{"formula": "monoclinic Zr2GaS4", "sg": "P2/m", "xc": "GGA-PBEsol", "mean distance from the Ga site to its 10 nearest neighbours [Å]": 3.194}